DFT results

Within HSE06+D3(BJ), an O vacancy with added 2 H near the interface of amorphous HfO2 on monolayer WS2 (1.1 Å into the amorphous HfO2 from interface 1) (remark: one site in one model; shallow levels aren't counted; the passivant doesn't stay bonded at the defect; the defect moves or rebonds away from this site) is found to have a q_stable at E_F = E_V(monolayer WS2) of 4 e and an energetically favored charge state for a Fermi energy at the bottom of the conduction band of single-layer WS2 of 2 e.